First-principles data

the aqueous cleavage of the Si-Si bond of Si(BH3⁻)(SiH3)(OH)-SiH3 (a cluster model of silicon with boron) by HF2⁻ (adduct-free direct pathway, 1 M etchant, 3 added explicit waters) was studied in PBE0-D3(BJ)/SMD//B3LYP-D4 (remark: this method missed its lab check; the change with temperature is unreliable; continuum solvation is poor at so high a charge), where its log10 of the Eyring rate per bond in s⁻¹ (80 °C, 1 mol/L of etchant) equals -2.7. Within HSE06 on r²SCAN geometries, a Ga atom (bonded to 4 O; 3.82 Å from the defect) at an O vacancy holding one H (charge -1; as H on metal; the missing O was bonded to 2 Ga and 2 Zn; nearest metals Zn at 1.9 Å, Ga at 2.1 Å, Ga at 2.1 Å, Zn at 2.2 Å and Zn at 3.2 Å) in amorphous GaZnO_x (Ga/Zn = 1/1) (remark: such values missed their lab check; a learned potential made the glass; metals trap two of the electrons, and in HSE06 such forms are almost never as stable as charge +1) is found to have a quadrupole coupling C_Q of ⁷¹Ga of 6.7 MHz.